Calculated properties

crystal & symmetry & case & theory & remark & result \\
\hline
Co5NiSe8 & I-4m2 & neutral Ni interstitial, 28-atom cell & HSE06 & doubtful: the cells may be in different spin or electronic states, so their differences needn't come from the stated change & density of states within about 0.4 eV of the Fermi level 0.320 states/eV per atom \\
Mg2GeO4 & R-3 & - & PBEsol+D3(BJ) & doubtful: it includes the strain energy of another functional's geometry & formation energy -2.31 eV/atom \\
HfO2 & Pca21 & W substituting for Hf, 1 in 8 & r2SCAN & - & net spin moment of the cell 2 μB \\
tetragonal Co5GaAl4 & P4/mmm, No. 123 & - & PET-OMat-S (machine-learned potential) & - & volume 11.7 Å³/atom \\